First-principles data

| formula | space group | system | method | absorption cross-section at the first V K-edge peak with a full core hole [Mb] |
|---|---|---|---|---|
| Ti4VGe3 | P-31m, #162 | element: V, hole: whole | r2SCAN, with a whole hole | 0.0428 |